Q: What does PET-OMAD-S (machine-learned potential) give for ordered Si0.5Ge0.3Sn0.2 (R3m, rhombohedral)?
A: The Hill shear modulus is 29.71 GPa, the Young's modulus (Voigt–Reuss–Hill average) is 77.64 GPa, the single-crystal elastic constant C11 is 105.7 GPa, the single-crystal elastic constant C12 is 43.33 GPa, the single-crystal elastic constant C13 is 46.15 GPa and the single-crystal elastic constant C33 is 121.3 GPa.

Q: What does MACE-MPA-0 (machine-learned potential) give for ordered In0.5Ga0.5N (P-4m2, tetragonal)?
A: The Hill shear modulus is 58.36 GPa, the Young's modulus (Voigt–Reuss–Hill average) is 150.8 GPa, the single-crystal elastic constant C11 is 219.1 GPa, the single-crystal elastic constant C12 is 39.69 GPa, the single-crystal elastic constant C13 is 98.79 GPa and the single-crystal elastic constant C33 is 178.5 GPa.

Q: What does GFN1-xTB (tight binding) give for B2NP (P-6m2, hexagonal) (remark: doubtful: it relaxed to a cell whose proportions differ from the given one's by over 8%)?
A: The Hill shear modulus is 18.46 GPa, the Young's modulus (Voigt–Reuss–Hill average) is 52.36 GPa, the single-crystal elastic constant C11 is 403.5 GPa, the single-crystal elastic constant C12 is 391.4 GPa, the single-crystal elastic constant C13 is 12.00 GPa and the single-crystal elastic constant C33 is 30.16 GPa.

Task: estimate the DFT (LDA) result for ordered Ga0.5Al0.5P0.5Sb0.5 (Pmm2, orthorhombic).
Answer: Hill shear modulus 38.83 GPa, Young's modulus (Voigt–Reuss–Hill average) 98.49 GPa, Poisson's ratio (Voigt–Reuss–Hill average) 0.268, Vickers hardness (empirical model) 5.863 GPa and isotropic aggregate V_P 5.308 km/s

Q: What does PET-MAD-S 1.6 (machine-learned potential) give for W3TaSi8 (C2/m, monoclinic)?
A: The Hill shear modulus is 166.2 GPa and the Young's modulus (Voigt–Reuss–Hill average) is 385.2 GPa.

Q: What does PET-OMat-S+D3(BJ) (machine-learned potential) give for YSc2In3N6 (Cm)?
A: The Hill shear modulus is 106.5 GPa, the Young's modulus (Voigt–Reuss–Hill average) is 266.2 GPa, the Poisson's ratio (Voigt–Reuss–Hill average) is 0.250, the isotropic aggregate V_P is 6.901 km/s, the polycrystalline shear wave velocity is 3.982 km/s and the Θ_D (elastic) is 566.9 K.

Task: estimate the PET-OMat-S (machine-learned potential) result for ordered Cu2Cd0.5Mg0.5SnS4 (P-42m, tetragonal).
Answer: Hill shear modulus 24.15 GPa, Young's modulus (Voigt–Reuss–Hill average) 64.27 GPa, single-crystal elastic constant C11 83.33 GPa, single-crystal elastic constant C12 56.12 GPa, single-crystal elastic constant C13 52.37 GPa and single-crystal elastic constant C33 80.76 GPa

In experiments on AlN (P63mc), the shear modulus is 127 GPa (ceramic). In experiments on AlN (phase not stated), the Young's modulus is 300 GPa (ceramic, solid-phase sintered).
Q: What does PBEsol+D3(BJ) give for zinc blende aluminium nitride?
A: The Hill shear modulus is 119.6 GPa, the Young's modulus (Voigt–Reuss–Hill average) is 301.1 GPa, the single-crystal elastic constant C11 is 292.8 GPa, the single-crystal elastic constant C12 is 166.0 GPa and the single-crystal elastic constant C44 is 182.5 GPa.

Q: What does PET-MAD-S 1.6 (machine-learned potential) give for Y4PTe3 (Pm-3m)?
A: The Hill shear modulus is 27.26 GPa, the Young's modulus (Voigt–Reuss–Hill average) is 71.85 GPa, the single-crystal elastic constant C11 is 159.7 GPa, the single-crystal elastic constant C12 is 18.68 GPa and the single-crystal elastic constant C44 is 12.60 GPa.

Task: estimate the Stillinger-Weber (force field) result for Cd2HgZn3Te6 (P3m1).
Answer: Hill shear modulus 19.40 GPa, Young's modulus (Voigt–Reuss–Hill average) 51.33 GPa, single-crystal elastic constant C11 81.30 GPa, single-crystal elastic constant C12 37.52 GPa, single-crystal elastic constant C13 31.50 GPa and single-crystal elastic constant C33 73.26 GPa

Task: estimate the PET-OMat-S (machine-learned potential) result for Cr3Hf2N5 (I4/mmm, tetragonal) (remark: not the ground state).
Answer: Hill shear modulus 116.5 GPa, Young's modulus (Voigt–Reuss–Hill average) 292.7 GPa, single-crystal elastic constant C11 374.7 GPa, single-crystal elastic constant C12 118.9 GPa, single-crystal elastic constant C13 100.2 GPa and single-crystal elastic constant C33 416.7 GPa

Task: estimate the DFT-PBEsol result for ordered BaTi0.5Zr0.5O3 (Fm-3m, cubic).
Answer: Hill shear modulus 105.4 GPa, Young's modulus (Voigt–Reuss–Hill average) 262.3 GPa, single-crystal elastic constant C11 316.7 GPa, single-crystal elastic constant C12 97.91 GPa and single-crystal elastic constant C44 102.8 GPa